| Crystal | Symmetry | Method | E_f [eV per atom] |
|---|---|---|---|
| HfCuAl | P-6m2 | SevenNet-l3i5 (machine-learned potential) | -0.34 |